Calculated properties

Q: What does HSE06 on r2SCAN geometries give for an In atom (neighbours O at 2.14, 2.18, 2.22, 2.23, 2.27 and 2.51 Å; nearest metal Ga at 2.97 Å; 5.29 Å from the defect) at an O vacancy (charge +1; the missing O was bonded to 1 Ga and 2 Zn; nearest metals Ga at 1.8 Å, Zn at 2.0 Å, Zn at 2.2 Å, Zn at 3.0 Å and Ga at 3.6 Å) in reduced-density amorphous InGaZnO4 (ρ = 5.24 g cm⁻³) (remark: a learned potential made the glass; this form is never the stable one in HSE06)?
A: The s-orbital spin population in the atom's PAW sphere is 0.002 electrons, the p-electron spin moment of the atom within its PAW sphere is 0.000 electrons and the nd↑ − nd↓ in the atom's PAW sphere is 0.000 electrons.